Computed values

Calculations on a surface Hf atom (bonded to 3 O, 4 F and H; 2.2 Å below the adsorbate-free surface's top heavy atom) beside intact adsorbed ZnEt2 on fluorinated monoclinic HfO2(-111) with a surface F density of 18.3 × 10¹⁴ cm⁻² (0.76 nm⁻² coverage) with r²SCAN ΔSCF on r²SCAN+rVV10 geometries (remark: its lab check passed, but had no case like this; the surface is metastable, as it has a lower form; a bond of the surface opens; less sure, as electrons probably drifted into a level that the hole pulls down; less sure for a transition metal in a compound) yield a core-level Hf 4f7/2 binding-energy shift (relative to the substrate's own line) of 0.65 eV and a final-state (screening) part of the Hf 4f7/2 shift (relative to the substrate's own line) of -0.05 eV.